crystal & space group & system & method & result \\
\hline
Sc$_2$RhNi intermetallic & P4/mmm & - & r²SCAN & lowest optical phonon frequency at Γ (imaginary shown as negative) 131.6 cm^-1 \\
In$_2$Cu$_2$Ag$_2$TiZr & P-4m2 & on the lattice of ZrTiPd2Cu2In2 & HSE & calculated energy gap 0.0 eV \\
HfSn2 & Cmcm & -0.75% biaxial strain in the (001) plane & HSE & V/N 22 Å^3/atom \\
Pt$_2$GeSi & Pmn2$_1$ & - & GGA-PBEsol & N(E) within ~0.4 eV of E$_F$ 0.258 states/eV per atom; Hill-averaged shear modulus G$_H$ 66.70 GPa; E$_{VRH}$ 178.2 GPa; ω$_{max}$(Γ) of the simulation cell 389.9 cm^-1; Poisson's ratio (Voigt–Reuss–Hill average) 0.336; polycrystalline longitudinal elastic wave velocity v$_l$ 4.537 km s⁻¹ \\
La$_2$SnN (lanthanum tin nitride) & R-3m & - & r²SCAN & ρ 6.730 g/cm^3; mean nearest-neighbor separation 2.821 Å; lattice constant a 3.779 Å; length of lattice vector c 24.58 Å; average of the 3 shortest interatomic distances from the La site 2.616 Å \\
Li$_3$BrICl & Cc & - & PET-OMat-S+D3(BJ) (machine-learned potential) & V/N 24 Å^3/atom \\
Ta$_4$CoSi (tantalum cobalt silicide) & I422 & +1.6% uniaxial strain along [110] & LDA & V/N 15 Å^3/atom \\
LiSn2I5 & C2 & - & HSE & formation enthalpy -0.8 eV/atom \\